Simulation summary

Formula	Symmetry	Functional	Mass density [g cm⁻³]	Decomposition energy ΔEd (compound minus competing phases) [meV atom⁻¹]	Cohesive energy (E_coh) [eV atom⁻¹]
Rb2GeBr2Cl2	#139	r2SCAN+rVV10	3.29	60	3.15